Computed values

h-BN (P63/mmc, No. 194), Be-vacancy pair (BeB–VN), at the measured lattice, charge -1, spin 1/2, about C2v symmetry, nucleus: B with 3 N at 1.43 to 1.44 Å, 2.47 Å from the atom with the most spin; HSE06 (remark: in a test radical the isotropic part was over 25% off the all-electron value); smallest-magnitude ¹¹B A-tensor principal component 0.35 MHz; principal ¹¹B hyperfine coupling constant with the second-largest absolute value 1.58 MHz; boron-11 HFC principal value (largest in magnitude) 11.2 MHz; core-polarization correction to the ¹¹B Fermi-contact hyperfine coupling -5.77 MHz
the reaction Ru(C6H6)(tmm)* → Ru(CH2C(CH)CH2)(C6H6)* + H* on Ru(0001) precovered with 10.1 O per nm², 1.59 nm² cell, tmm: trimethylenemethane; harmonic transition-state theory on optB88-vdW//rev-vdW-DF2 (remark: the same calculation in rev-vdW-DF2 missed its lab check on clean surfaces' barriers; may be too fast, as any rise to the separated fragments isn't counted); log10(k1/s⁻¹), forward step, T = 200 °C 2.6; log10(k1/s⁻¹), forward step, T = 300 °C 4.5; log10(k1/s⁻¹), forward step, T = 400 °C 5.8